Within r²SCAN, SrCu3As2 (C2/m) is found to have a nearest-neighbour bond length d(Cu–As) of 2.41 Å and a nearest-neighbour bond length d(Sr–As) of 3.16 Å.
LiNbPt<sub>6</sub> (P4/mmm, #123) was studied in r²SCAN, where its nearest-neighbour bond length d(Li–Pt) equals 2.75 Å, its NN Pt–Pt separation equals 2.75 Å and its nearest-neighbour bond length d(Nb–Pt) equals 2.77 Å.
Sr<sub>2</sub>Pd<sub>4</sub>Zn<sub>5</sub> (Fmmm, #69) was studied in r²SCAN, where its nearest-neighbour bond length d(Pd–Zn) equals 2.55 Å and its nearest-neighbour bond length d(Sr–Pd) equals 3.20 Å.
Within r²SCAN+rVV10, C<sub>6</sub>H<sub>20</sub>CuN<sub>10</sub> (P-1, #2) is found to have a nearest-neighbour bond length d(N–H) of 1.02 Å, a nearest-neighbour bond length d(C–H) of 1.09 Å, a NN N–N separation of 1.17 Å and a nearest-neighbour bond length d(Cu–N) of 2.04 Å.
NaCaRhH<sub>6</sub> (F-43m, #216) was studied in r²SCAN, where its nearest-neighbour bond length d(Rh–H) equals 1.65 Å, its nearest-neighbour bond length d(Ca–H) equals 2.54 Å and its nearest-neighbour bond length d(Na–H) equals 2.54 Å.
Ca<sub>6</sub>Tc<sub>3</sub>O<sub>14</sub> (P3, #143) was studied in r²SCAN, where its nearest-neighbour bond length d(Tc–O) equals 1.78 Å and its nearest-neighbour bond length d(Ca–O) equals 2.29 Å.
MoF<sub>5</sub> (Pbcm, #57) was studied in r²SCAN+U+rVV10, where its nearest-neighbour bond length d(Mo–F) equals 1.81 Å.
Within r²SCAN+rVV10, Fr<sub>2</sub>KAmCl<sub>6</sub> (Fm-3m, #225) is found to have a nearest-neighbour bond length d(Am–Cl) of 2.69 Å, a nearest-neighbour bond length d(K–Cl) of 2.93 Å and a nearest-neighbour bond length d(Fr–Cl) of 3.98 Å.
CoW<sub>3</sub>(PO<sub>4</sub>)<sub>6</sub> (R3, #146) was studied in r²SCAN+U, where its nearest-neighbour bond length d(P–O) equals 1.47 Å, its nearest-neighbour bond length d(W–O) equals 1.89 Å and its nearest-neighbour bond length d(Co–O) equals 2.05 Å.
Within r²SCAN, YHf<sub>3</sub>Ir<sub>2</sub> (Pmc2<sub>1</sub>, #26) is found to have a nearest-neighbour bond length d(Hf–Ir) of 2.63 Å and a nearest-neighbour bond length d(Y–Ir) of 2.79 Å.
NiAuAl (I4mm, #107) was studied in r²SCAN, where its nearest-neighbour bond length d(Ni–Al) equals 2.43 Å and its nearest-neighbour bond length d(Au–Al) equals 2.70 Å.
RbBiSiTe<sub>4</sub> (P2<sub>1</sub>/m, #11) was studied in r²SCAN+rVV10, where its nearest-neighbour bond length d(Si–Te) equals 2.48 Å, its nearest-neighbour bond length d(Bi–Te) equals 3.05 Å and its nearest-neighbour bond length d(Rb–Te) equals 3.54 Å.